Simulation summary

| crystal | symmetry | case | method | remark | result |
|---|---|---|---|---|---|
| orthorhombic Mg6Si3Ge | Amm2 | - | DFT (r2SCAN) | - | mean Ge NN distance 2.395 Å |
| monoclinic Ca2SiO4 | C2/c | (001)-oriented surface, slab thickness = 11.9 Å | hybrid DFT (HSE06) | - | average distance from each atom to its closest neighbor 1.823 Å; film thickness measured between the outermost atomic centers 10.90 Å; shortest interatomic contact 1.623 Å |
| MgHgS2 | Pmc21 | (010) surface, 14.0 Å film | DFT-PBEsol | - | electron affinity 4.8 eV |
| tetragonal Al3PAs2 | I-4m2 | - | hybrid DFT (HSE06) | - | theoretical Eg^dir 2.538 eV |
| tetragonal Pd3La2MgAs4 | P-4m2 | - | DFT (r2SCAN) | - | DOS within ~0.4 eV of EF 0.322 states/eV per atom |
| trigonal InAg2Au | P-3m1 | (11-20)-oriented surface, slab thickness = 9.1 Å | DFT-PBEsol | - | DOS within ~0.2 eV of EF 0.316 states/eV per atom |
| orthorhombic CoHfSi | Pnma | - | DFT (r2SCAN) | - | unit-cell edge length a 6.364 Å; b 3.812 Å; lattice constant c 7.032 Å |
| triclinic AlGaAs2 | P1 | neutral Kr interstitial, pure-element reservoirs, 24-atom supercell | DFT (r2SCAN) | doubtful: it includes the strain energy of another functional's geometry | formation energy E_f 6.1 eV |
| Zr3As2 | - | (001) film, ~10 Å thick | WC | - | E_vac − EF 3.5 eV |
| tetragonal Ga3NiSr | I4mm | - | r2SCAN+rVV10 | - | DOS within ~0.2 eV of EF 0.465 states/eV per atom |
| MgLa2Co2 | P4/mbm | Al substituting for Co, 1 in 12 | DFT (r2SCAN) | doubtful | DOS within ~0.4 eV of EF 0.957 states/eV per atom; spin polarization near EF -27.87 %; net μ_spin per cell 7.959 Bohr magnetons; max. atomic spin moment ms 1.642 Bohr magnetons |
| orthorhombic ZnNi5Pt6 | Immm | (001)-oriented surface, slab thickness = 5.7 Å | DFT (r2SCAN) | - | DOS within ~0.2 eV of EF 1.091 states/eV per atom; spin polarization near EF -63.16 %; max. atomic spin moment ms 1.042 Bohr magnetons |